Simulation summary

According to r²SCAN, CdZn3Se4 (space group P-43m) has a shear elastic modulus of 25 GPa and an elastic modulus of 65 GPa. According to r2SCAN+D4, anti-CdI2-type dititanium monoxide has a shear elastic modulus of 122 GPa and an elastic modulus of 304 GPa.